Calculated properties

formula & space group & functional & Debye temperature from elastic constants [K] \\
\hline
ScAlGe$_2$O$_7$ & C2 & PBEsol & 444.7 \\